Calculated properties

At the HISS level, an added F atom at a regular Si-Si bond near the Si4O5N2/Si(001) interface (at a depth of 0.1 Å in amorphous Si4O5N2 from interface 2) (remark: one site in one model; a lower state of another sort isn't counted; its depth differs with its charge; not checked against measurements) shows a passivation energy relative to F2 molecules (negative if exothermic) with the Fermi level at Si midgap of -3.08 eV and an energy of the passivation reaction consuming HF and liberating 1/2 H2, for a Fermi level in the middle of the Si gap (negative values exothermic) of -0.04 eV. At the rev-vdW-DF2 level, the band of the Mo-O stretch of O bonded to Mo and Pt (one mode per cell) at the reacting site after the step MoO2Cl2 → MoO2Cl* + Cl* on bare platinum (111) substrate (A_cell = 1.1 nm²) (remark: such values missed their lab check in r2SCAN+rVV10; the product may have lower forms) shows a harmonic frequency of 780 cm-1. According to r2SCAN+rVV10, the clean ZrN(100) surface with an adsorbed Re_5 cluster (most stable flat-lying geometry) (remark: the flat form isn't level) has a minimum Re-Re interatomic distance in the cluster of 2.36 angstrom, a shortest bond length to surface N of 2.01 angstrom, a qB(cluster) of -1.17 e, a μ_spin(cluster), Hirshfeld of 1.8 μB and a cluster–support adhesion energy, E_adh (gas-phase cluster fixed in the adsorbed geometry as reference, positive for binding) of 14.10 eV. At the DD-PBE0 on HSE06 geometries level, a carbon-for-oxygen substitution next to a magnesium-for-zirconium substitution in monoclinic zirconium(IV) oxide (#14) (q = +1, S = 1/2, 3-fold coordinated O site with a mean Zr–O distance of 2.09 Å, approximate C1 symmetry) (remark: this charge is never the stable one) shows a combined contribution of all carbon atoms to the net spin magnetisation of 0.53 electrons, a combined contribution of all magnesium atoms to the net spin magnetisation of 0.08 electrons, a combined contribution of all oxygen atoms to the net spin magnetisation of 0.25 electrons and a combined contribution of all zirconium atoms to the net spin magnetisation of 0.14 electrons. According to rev-vdW-DF2, the reaction Al(N(CH3)2)Cl* → Al(N(CH3)2)* + Cl* on Al/Cu-terminated η2-CuAl(001) (axes b < c < a) (remark: this method missed its lab check) has an activation energy from the adsorbed reactant of 0.65 eV. According to HSE06 on r2SCAN+rVV10 geometries, polar orthorhombic (Pca21) Hf0.5Zr0.5O2 with N on 3.12% of the anion sites and compensating vacancies on 1.56% of the O sites (clamped to the polar phase's (001) plane at -2% biaxial strain, in its own lowest orientation, one quasi-random Hf16Zr16O61N2 cell) (remark: not checked against measurements) has an energy of the highest filled state with respect to the polar Pca2_1 film's, with the anions as the alignment reference of -0.02 eV and a conduction band edge relative to that of the polar Pca21 film, with levels aligned at the anions of -0.05 eV. According to ωB97M-V//ωB97X-D3(BJ), the gas-phase dissociative ionization e⁻ + WO(NMe2)2 → WO(NMe2) + NMe2⁺ (rearranged) + 2 e⁻ (remark: not checked against measurements) has a thermochemical threshold Eth(0 K) of 9.96 eV. According to binary-encounter-Bethe (BEB) theory on G0W0 levels//ωB97X-D3(BJ), gaseous MoBr4 (name: molybdenum tetrabromide) (remark: not checked against measurements) has an ionization rate constant Kiz for Maxwellian electrons at Te = 2 eV of 7.5e-16 m³/s, an ionization rate constant Kiz for Maxwellian electrons at Te = 3 eV of 6.1e-15 m³/s, an ionization rate constant Kiz for Maxwellian electrons at Te = 5 eV of 3.8e-14 m³/s and an ionization rate constant Kiz for Maxwellian electrons at Te = 10 eV of 1.8e-13 m³/s. At the DFT (r2SCAN) level, an O atom (bonded to 3 In and 1 Ga; 3.51 Å from the defect) at an O vacancy with one H 3.2 Å away (charge -1; as H on metal; the missing O was bonded to 3 In and 1 Ga; the metals nearest to the vacant site are Ga at 1.7 Å, In at 1.8 Å, In at 2.5 Å, Ga at 3.6 Å and Ga at 3.7 Å) in amorphous In-Ga oxide (In:Ga = 1:1) (remark: such values missed their lab check; a learned potential made the glass; metals trap two of the electrons, and in HSE06 such forms are almost never as stable as charge +1; the sign means little, as η is near 1) shows a C_Q (e²qQ/h) of ¹⁷O of 1.57 MHz and an EFG asymmetry parameter η of 0.92. At the RPBE//rev-vdW-DF2 level, the reaction Rh(acac)(cod)* → Rh(acac)* + cod* on Rh(211) precovered with 1.1 acac per nm² (1.78 nm² cell, acac: acetylacetonate, cod: 1,5-cyclooctadiene) (remark: the barrier may be far too high, as the path may not begin at the reactant's lowest pose; close to its periodic image, so may depend on the cell's size; the clean surface was searched harder than the layer; DFT didn't follow the whole path) shows a ΔΔE_TS (covered − clean, each vs. gas phase) of 1.10 eV. At the ωB97X-D3(BJ) level, the transition state of the gas-phase abstraction Rh(acac)3 + CH3 → Rh(CH3C(O)CHC(CH2)O)(acac)2 + CH4 (doublet path; acac: acetylacetonate) shows a C-H distance (breaking bond) of 1.30 angstrom, a Mayer bond order of the breaking C–H bond of 0.56, a r(C–H) for the bond being formed of 1.40 angstrom and a C–H Mayer bond order (forming bond) of 0.49. At the DFT (PBEsol) level, rocksalt BaO with 2 Ba replaced by Mg in a supercell of 16 formula units (one SQS cell, no residual stress, Cm, pseudocubic axes a ≤ b ≤ c, single domain, 0 K, strain held fixed) (remark: the same calculation in r2SCAN+rVV10 missed its lab check; the cell is polar, so this may be a frozen ferroelectric's response) shows an isotropic average of the static dielectric tensor of 33.5, a static dielectric constant along a of 34.0, a static εr along b of 34.0 and a static relative permittivity along the c axis of 32.7. According to r2SCAN+rVV10, the band of the antisymmetric B-H stretch of BH2 bonded to two Si (one mode per cell) at the reacting site after the step B2H6(g) → BH3* + BH3(g) (at the two atoms of one dimer (bare Si and bare Si)) on otherwise H-covered Si(001)-2×1 (2.4 nm² cell) (remark: not checked against measurements; the product may have lower forms) has an IR intensity per cell with the field normal to the surface of 0.0 km/mol. According to DFT (r2SCAN), Pd_i migration in wurtzite zinc monoxide (#186) (path: the lowest for long-range travel, charge 0) (remark: a rival form or path lies close; not checked against measurements) has an Em(ΔV/V0 = -1.5%, hydrostatic strain) of 0.907 eV, an Em(ΔV/V0 = +1.5%, hydrostatic strain) of 0.896 eV, a migration energy at -2% biaxial strain in the (001) plane of 0.897 eV, a migration energy at +2% biaxial strain in the (001) plane of 0.870 eV, an activation energy for migration in the most favorable orientation, uniaxially stressed along [100] to -1% strain of 0.939 eV and an activation energy for migration in the most favorable orientation, uniaxially stressed along [100] to +1% strain of 0.916 eV. At the rev-vdW-DF2 level, SiH2Br2 adsorbed on Si-terminated ZrSi2(021) (axes c < a < b) (remark: this method missed its lab check) shows an energy of adsorption (negative = exothermic) of -0.54 eV and a formation energy relative to HBr(g), SiH4(g) and H2(g) of -2.06 eV. At the DFT (LDA) level, Li/P co-doped zinc-blende GaN (12.5% Li and 12.5% P, as fractions of cation sites) (fully relaxed, single Ga36Li6P6N48 SQS) (remark: not checked against measurements) shows a lattice parameter a of 4.401 angstrom. According to DFT (r2SCAN), the (21-31) twin boundary in hcp Zr (remark: not checked against measurements; r2SCAN puts another bulk phase lower; may depend on the cell's size; the boundary is a wide layer) has a work of separation, W_sep of 3.00 J m-2. According to r2SCAN+rVV10, Ta/Cu(111) (single adatom, 1.5% biaxial compression) (remark: not checked against measurements) has an adatom migration barrier for hopping in the most favorable direction of 0.031 eV. At the r2SCAN on HSE06 geometries level, an oxygen-for-nitrogen substitution next to a nitrogen vacancy in c-boron nitride (charge +1, spin 1/2, about Cs symmetry, nucleus: B with 3 N at 1.54 to 1.61 Å and 1 B at 1.93 Å, 1.93 Å from the atom with the most spin) (remark: this charge is never the stable one) shows a ¹¹B quadrupolar coupling constant CQ of 0.75 MHz and a Voronoi spin population of the atom of 0.170 electrons. At the DFT (r2SCAN) level, a vacant O site with 2 N occupying 2 adjacent O sites, near the amorphous SiO2/amorphous InGaZnO4 interface (at a depth of 6.4 Å in amorphous InGaZnO4 from interface 1) (remark: one site in one model; shallow levels aren't counted; the defect moves or rebonds away from this site; a nearby site is lower; a lower state of another sort isn't counted; includes a wider rearrangement of the stack; a more oxidized form may be more stable) shows a stable charge state at the a-InGaZnO4 VBM of 6 e and an equilibrium charge state at EF = EC in a-InGaZnO4 of 0.00 e. According to RPBE ΔSCF on r2SCAN+rVV10 geometries, an N atom (in C4H12NSi; bonded to 2 C and Si, and to Ta of the surface) of reacted SiMe3(NMe2) (split into C4H12NSi (on Ta), CH2 (on Ta) and H (on Ta)) on bare θ-TaN(0001), ending in Ta (coverage 1.12 per nm²) (remark: not checked against measurements; the surface is metastable, as it has a lower form; other products may be lower) has a core-level N 1s binding-energy shift (relative to N bonded to 2 C and Si in gaseous SiMe3(NMe2), after adding the adsorbate-free surface's work function) of 0.29 eV. According to HISS, a ruthenium-for-titanium substitution in tetragonal strontium titanium trioxide (#140) (μ_tot(q = +2) = 2 μB, μ_tot(q = +1) = 3 μB) (remark: depends on the cell's size; may include a distortion of the host itself; such values missed their lab check) has a vertical emission energy for radiative electron capture at charge state +2 of 2.69 eV and a vertical absorption energy for exciting a valence band electron to the defect at charge +2 of 1.36 eV. According to DFT (r2SCAN), an interstitial oxygen atom in orthorhombic Ni2Si (dinickel silicide) (#62) (remark: not checked against measurements) has a ΔEf relative to the most stable O site (Ni-rich limit set by E_f = 0 for a native defect) of 0.33 eV. According to DFT (PBEsol), the band of the Hf-O stretch of O bonded to Hf and Si (mixed with the Si-O stretch of O bonded to Hf and Si; one mode per cell) at the reacting site after the step Hf-O-H* + SiMe3(NMe2) → Hf-O-SiMe3* + HNMe2 (earlier: HfCl4 binds at O-H and loses Cl as HCl, then H2O replaces the grafted group's Cl with OH, releasing HCl (three times)) on α-cristobalite SiO2(101) surface with 4.9 single silanol groups per nm² (A_cell = 1.6 nm²) (remark: another conformer than in r2SCAN+rVV10; the product may have lower forms) has a bond length averaged over the stretching bonds of 1.913 angstrom.